DFT results

| formula | symmetry | method | calculated electronic band gap [eV] |
|---|---|---|---|
| Ti8C2N3 | C2/m | DFT (r2SCAN) | 0.00 |